Compound; Space group; Case; Theory; Result
orthorhombic ZnMg2SSe2; #44; -; GGA-PBEsol; "lowest Γ-point phonon frequency excluding acoustic modes (imaginary reported as negative) 65.24 cm⁻¹; relative permittivity ε_r (electronic contribution, averaged over directions) 5.242; mean long-wavelength refractive index 2.289"
rhombohedral ZrBi2BaO6; #148; -; MACE-MPA-0 (machine-learned potential); lowest Γ-point phonon frequency excluding acoustic modes (imaginary reported as negative) 49.39 cm⁻¹
rhombohedral Pd3CdMgSi; #160; ε = +1.6% along [1-100], all other strain components zero; GGA-PBEsol; lowest Γ-point phonon frequency excluding acoustic modes (imaginary reported as negative) -41.96 cm⁻¹
rhombohedral ordered In0.2Sc0.2Al0.6N; #160; -1.2% strain applied along the [0001] axis; GGA-PBEsol; "lowest Γ-point phonon frequency excluding acoustic modes (imaginary reported as negative) 66.90 cm⁻¹; relative permittivity ε_r (electronic contribution, averaged over directions) 5.759; mean long-wavelength refractive index 2.400; linear birefringence (e-ray index minus o-ray index) -0.047"
trigonal W4V5; #164; -; GGA-PBEsol; "lowest Γ-point phonon frequency excluding acoustic modes (imaginary reported as negative) 112.1 cm⁻¹; phonon-limited basal-plane resistivity at room temperature 9.814 uOhm cm; phonon contribution to the c-axis resistivity at room temperature 11.12 uOhm cm; electron-phonon coupling constant λ 0.507; electron mean free path (EMFP) at room temperature 6.885 nm"
Ti2InC; P63/mmc; -2.25% uniaxial strain along [0001]; r²SCAN; lowest Γ-point phonon frequency excluding acoustic modes (imaginary reported as negative) 71.93 cm⁻¹
beta1-AlCu3; #225; +1% strain applied along the [001] axis; PET-OMAD-S (machine-learned potential); lowest Γ-point phonon frequency excluding acoustic modes (imaginary reported as negative) 151.8 cm⁻¹
TiS3; Cmcm; -; rVV10; lowest Γ-point phonon frequency excluding acoustic modes (imaginary reported as negative) 67.32 cm⁻¹
rhombohedral KHBr2; #166; -3.6% strain applied along the [1-100] axis; r²SCAN; lowest Γ-point phonon frequency excluding acoustic modes (imaginary reported as negative) 53.32 cm⁻¹
trigonal ordered Mg0.5Hg0.5Se0.75Te0.25; #156; -; SevenNet-l3i5 (machine-learned potential); lowest Γ-point phonon frequency excluding acoustic modes (imaginary reported as negative) 21.31 cm⁻¹
tetragonal ordered Si0.5Ge0.1Sn0.4; #119; under 4 GPa; HSE; lowest Γ-point phonon frequency excluding acoustic modes (imaginary reported as negative) 58.42 cm⁻¹
trigonal Zr2HfS4Se2; #164; -; PET-OMat-S+D3(BJ) (machine-learned potential); lowest Γ-point phonon frequency excluding acoustic modes (imaginary reported as negative) 24.26 cm⁻¹